Simulation summary

Crystal & Space group & Method & (Vxx − Vyy)/Vzz at the Y site & Vzz at the Pt nucleus [×10²¹ V/m²] & (Vxx − Vyy)/Vzz at the Pt site \\
\hline
Y₃PtAl₃Ge₂ & P6̄2m & r2SCAN meta-GGA & 0.57 & -1.19 & 0.00 \\